{"formula": "Hf2RuVO8", "sg": "Cmm2", "xc": "GGA-PBEsol", "maximum spin magnetic moment on a single atom [Bohr magnetons]": 0.717}